Computed values

crystal  theory  remark  result
cubic potassium selenide (111)/cubic silicon(100) junction, lattice match 2  r²SCAN+rVV10  -  work of separation per unit area 0.663 J m⁻²; shortest distance across the interface 2.47 Å; interfacial dipole energy -3.17 eV
cubic titanium nitride (100)/rhombohedral RbLuS₂(10-14) junction  r²SCAN+rVV10  this method failed a lab check: work of separation  work of separation per unit area 0.720 J m⁻²
I4/mmm ZrAl3(001) on Im-3m Nb(110), fit 2  r²SCAN+rVV10  -  work of separation per unit area 3.92 J m⁻²; shortest distance across the interface 2.68 Å; work function difference (ZrAl₃ minus Nb) -0.517 eV
F-43m CdSe(110) on Cmcm Al2TiO5(010)  r²SCAN+rVV10  -  work of separation per unit area 0.348 J m⁻²; shortest distance across the interface 2.24 Å; interfacial dipole energy -0.399 eV
P4/mmm CoPt(101) on P63/mmc Ru(0001)  r²SCAN+rVV10  -  work of separation per unit area 5.00 J m⁻²; shortest distance across the interface 2.63 Å; work function difference (CoPt minus Ru) -0.0647 eV
cubic MgAg(100)/tetragonal NiSi₃P₄(100) junction  r²SCAN+rVV10  this method failed a lab check: work of separation  work of separation per unit area 1.43 J m⁻²
cubic germanium(110)/tetragonal boron arsenate (100) junction  r²SCAN+rVV10  -  work of separation per unit area 0.626 J m⁻²; shortest distance across the interface 1.90 Å; interfacial dipole energy -0.330 eV
titanium dioxide (110) [P4₂/mnm]/rhombohedral thorium(IV) nitride (0001) junction  r²SCAN+rVV10  -  work of separation per unit area 1.74 J m⁻²; shortest distance across the interface 1.82 Å; interfacial dipole energy 1.09 eV
cubic HfW₂(110)/cubic gallium nitride (110) junction  r²SCAN+rVV10  this method failed a lab check: work of separation  work of separation per unit area 3.86 J m⁻²
orthorhombic platinum digermanide (110)/orthorhombic titanium monosilicide (110) junction  r²SCAN+rVV10  -  work of separation per unit area 2.08 J m⁻²; shortest distance across the interface 2.45 Å; work function difference (PtGe₂ minus TiSi) 0.344 eV
hexagonal indium nitride (11-20)/cubic nickel oxide (100) junction  r²SCAN+rVV10  -  work of separation per unit area 1.42 J m⁻²; shortest distance across the interface 2.09 Å; interfacial dipole energy 0.180 eV
cubic aluminum(100)/cubic rubidium iodide (110) junction, lattice match 3  r²SCAN+rVV10  this method failed a lab check: work of separation  work of separation per unit area 0.262 J m⁻²
cubic zinc sulfide (110)/orthorhombic yttrium orthoaluminate (001) junction  r²SCAN+rVV10  -  work of separation per unit area 1.43 J m⁻²; shortest distance across the interface 2.01 Å; interfacial dipole energy 0.888 eV
orthorhombic Cu₃Sn(100)/hexagonal zirconium(0001) junction  r²SCAN+rVV10  -  work of separation per unit area 3.44 J m⁻²; shortest distance across the interface 2.72 Å; work function difference (Cu₃Sn minus Zr) 0.327 eV
cubic lanthanum monoselenide (100)/cubic magnesium oxide (100) junction  r²SCAN+rVV10  this method failed a lab check: work of separation  work of separation per unit area 0.603 J m⁻²
Pm-3m Ni3Si(110) on Pm-3n Mo3Ge(100), fit 3  r²SCAN+rVV10  -  work of separation per unit area 4.73 J m⁻²; shortest distance across the interface 2.24 Å; work function difference (Ni₃Si minus Mo₃Ge) 0.579 eV